First-principles data

formula, space group, functional, result
AsGa3In2N4, P1, PET-MAD-S 1.6 (machine-learned potential), "G_VRH 68.68 GPa; polycrystalline Young's modulus (Hill) 175.9 GPa; max. Γ phonon freq. (computed cell) 598.3 cm-1; ΔH_mix relative to In2Ga3As5 (C2) and In2Ga3N5 (C2) 132.0 meV/atom; νH 0.280; hardness (Vickers, empirical estimate) 10.37 GPa"
CdHg3S3Te3Zn2, Cm, PET-OMat-S (machine-learned potential), G_VRH 17.26 GPa; polycrystalline Young's modulus (Hill) 45.70 GPa; max. Γ phonon freq. (computed cell) 276.3 cm-1; ΔH_mix relative to CdHgSTe (R3m) and ZnHgSTe (R3m) -0.668 meV/atom; νH 0.324; polycrystalline P-wave velocity 3.252 km s⁻¹
Co-Pt-Ni-Al compound Co2PtNiAl4, P4/mmm, PET-OMat-S (machine-learned potential), G_VRH 68.28 GPa; polycrystalline Young's modulus (Hill) 180.9 GPa; elastic tensor component C11 250.6 GPa; elastic tensor component C12 106.2 GPa; elastic tensor component C13 158.4 GPa; elastic tensor component C33 197.4 GPa
As2Ni6P, P-6, MACE-MPA-0 (machine-learned potential), G_VRH 23.11 GPa; polycrystalline Young's modulus (Hill) 66.11 GPa; max. Γ phonon freq. (computed cell) 353.8 cm-1; ΔH_mix relative to Ni2P (P-62m) and Ni2As (P-62m) -2.057 meV/atom; νH 0.430; polycrystalline P-wave velocity 4.845 km s⁻¹
GePd2PtSi3Ti, Pm, PET-OMAD-S (machine-learned potential), G_VRH 45.79 GPa; polycrystalline Young's modulus (Hill) 124.4 GPa; max. Γ phonon freq. (computed cell) 389.7 cm-1
Pt-Au compound PtAu, P4/mmm, SevenNet-l3i5 (machine-learned potential), G_VRH 39.65 GPa; polycrystalline Young's modulus (Hill) 111.3 GPa; mixing energy relative to Pt and Au in the Fm-3m structure 71.49 meV/atom; νH 0.404; polycrystalline P-wave velocity 3.562 km s⁻¹; aggregate shear-wave velocity VS 1.428 km s⁻¹
InAl3O6 (indium aluminum oxide), R3, MACE-MPA-0 (machine-learned potential), G_VRH 109.0 GPa; polycrystalline Young's modulus (Hill) 277.2 GPa; elastic tensor component C11 382.7 GPa; elastic tensor component C12 153.5 GPa; elastic tensor component C13 105.4 GPa; elastic tensor component C33 338.7 GPa
Ti4CdAlC2, P-6m2, PET-OMat-S (machine-learned potential), G_VRH 78.56 GPa; polycrystalline Young's modulus (Hill) 194.3 GPa; elastic tensor component C11 267.6 GPa; elastic tensor component C12 73.11 GPa; elastic tensor component C13 46.12 GPa; elastic tensor component C33 246.2 GPa